Calculated properties

| formula | space group | case | method | remark | result |
|---|---|---|---|---|---|
| rutile TiO2 | P42/mnm | Mo at the Ti position, charge 0, spin 1, about C2h symmetry, nucleus: Ti with 6 O at 1.89 to 2.00 Å, 2.97 Å from the atom with the most spin, mean of 2 alike | DD-PBE0 on HSE06 geometries | not checked against measurements | C_Q(⁴⁷Ti) 17.0 MHz |
| non-crystalline Ga-Zn oxide of metal composition Ga:Zn = 1:2 | - | Zn atom (bonded to 4 O; 3.38 Å from the defect) at an O vacancy holding two H (charge +2; as one H on metal and a hydroxyl; the missing O was bonded to 1 Ga and 3 Zn; nearest metals Ga at 1.7 Å, Zn at 2.3 Å, Zn at 2.8 Å, Zn at 3.0 Å and Zn at 3.4 Å) | DFT (r2SCAN) | not checked against measurements; a learned potential made the glass; without the cell's charged background, about 0.2 eV higher per unit of positive charge; with the core hole its sign may differ | Zn 1s binding energy shift in the initial-state approximation, relative to the Zn mean in the pristine film -0.03 eV; Zn 1s binding energy shift without final-state effects, relative to the same atom in the absence of the defect 0.08 eV |
| tetragonal SrTiO3 | I4/mcm | Tc on Ti's site, charge 0, spin 3/2, about C1 symmetry, nucleus: Tc with 6 O at 1.97 to 2.00 Å, part of the defect and with the most spin | DD-PBE0 on HSE06 geometries | some of the distortion may be the host's own | spin-up minus spin-down electron count in the atom's Voronoi cell 2.147 electrons |
| polar-face SiO2/4H-SiC interface model 4 | - | C atom (bonded to 1 C at 1.64 Å and 3 Si at 1.91 to 1.94 Å; 1.5 Å from the defect's centre; 1.3 Å into the 4H-SiC from the interface at the Si face (0001) of 4H-SiC) at a regular C-C bond with added NH (charge 0; 0.1 Å into the 4H-SiC from the interface at the Si face (0001) of 4H-SiC) in a stack | HSE06 ΔSCF | atoms' shifts narrowly missed their lab check; one small model of the interface; a bond of the stack has broken; the named bond stays whole, and another breaks | ΔE_B(C 1s) relative to the mean E_B inside the 4H-SiC without the defect 0.66 eV |
| non-crystalline In-Zn oxide of metal composition In:Zn = 2:1 | - | O atom (bonded to 3 In at 2.12 to 2.18 Å), quenched structure 5, no defects | r2SCAN with semicore states | such values missed their lab check; a learned potential made the glass | ¹⁷O quadrupolar coupling constant C_Q 2.99 MHz |
| B2H6 at bare θ-TaN(0001) with Ta termination | - | coverage 1.12 per nm², reacted: split into BH (on Ta), 3 × H (on Ta) and BH2 (on Ta), 5 B-H bonds opened | r2SCAN+rVV10 | this method missed its lab check; the surface is metastable, as it has a lower form | E_ads for reactive adsorption from the gas phase (negative if exothermic) -6.95 eV |
| layered hexagonal (held flat) GaN with Zn on 8.33% of the cation sites and Hf on 8.33% of the cation sites | - | clamped to the wurtzite phase's (0001) plane at +2% biaxial strain, one quasi-random Ga40Zn4Hf4N48 cell | r2SCAN+rVV10 | - | effective coordination number of nitrogen 3.3; average bond length of N 1.917 Å |
| a shorted capacitor of wurtzite Al0.67Sc0.33N (0001) between Ti-ended TiN(111) electrodes | - | 8 cation planes thick, ordered alloy with zigzag chains of the rarer cation, rock-salt TiN strained to fit the film, abrupt single-domain model, with Ta in place of the metal of the electrode's first plane at its top interface, polarized away from the top interface | LDA on r2SCAN+rVV10 geometries | not checked against measurements; the electrode is strained by up to 5.6%; an electrode reconstructed | out-of-plane E-field in the film (negative if depolarizing) 5.2 MV/cm |
| the reaction SiH3CH3* → CH3* + SiH3* on Si-terminated CoSi2(111) precovered with 16.1 Si per nm² | - | 1.12 nm² cell | RPBE//rev-vdW-DF2 | not checked against measurements | ΔE_rxn (species adsorbed separately) -0.80 eV |
| the aqueous cleavage of the Si-N bond of Si(NH2)(OH)2-N(SiH3)2 (a cluster model of silicon nitride) by HF with H3O⁺ | - | 3 further explicit waters, etchant at 1 mol/L, its parts already together, associative path | ωB97M-V/C-PCM//B3LYP-D4 | this method missed its lab check | ΔG of the reactant complex vs. separated reactants (25 °C) -29.9 kJ mol⁻¹ |
| zinc blende Al0.67Sc0.33N with Si on 8.33% of the cation sites and C on 8.33% of the anion sites | - | stress-free, one quasi-random Al28Sc16Si4C4N44 cell | r2SCAN+rVV10 | not checked against measurements | lattice constant a 4.529 Å |
| amorphous oxide with a metal composition of In:Ga:Zn = 2:1:2 | - | Zn atom (bonded to 4 O; 2.36 Å from the defect) at interstitial H (charge -1; as a hydroxyl; nearest metals Ga at 2.3 Å, Zn at 2.4 Å, In at 2.9 Å, Zn at 3.1 Å and In at 3.3 Å) | DFT (r2SCAN) | not checked against measurements; a learned potential made the glass; the structure isn't a minimum in HSE06; metals trap two of the electrons, and in HSE06 such forms are almost never as stable as charge +1; includes a lasting rearrangement of the glass; without the cell's charged background, about 0.2 eV higher per unit of positive charge; with the core hole its sign may differ | Zn 1s binding energy shift in the initial-state approximation, relative to the Zn mean in the pristine film -0.05 eV; Zn 1s binding energy shift without final-state effects, relative to the same atom in the absence of the defect 0.12 eV |